formula & case & theory & remark & ⁶⁷Zn C_Q [MHz] & electric field gradient asymmetry parameter \\
\hline
melt-quenched amorphous InGaZnO$_{4}$ (quench rate 3 K/ps) & Zn atom (with a share of the trapped electrons; neighbours O at 2.01, 2.01 and 2.01 Å; nearest metal In at 2.57 Å; 4.3 Å from the defect) at interstitial H (charge -1; as a hydroxyl; nearest metals Ga at 2.4 Å, In at 2.4 Å, Zn at 2.4 Å, In at 2.7 Å and Ga at 3.4 Å) & HSE06 on r²SCAN geometries & such values missed their lab check; a learned potential made the glass; metals trap two of the electrons, and in HSE06 such forms are almost never as stable as charge +1; includes a lasting rearrangement of the glass & 8.5 & 0.16 \\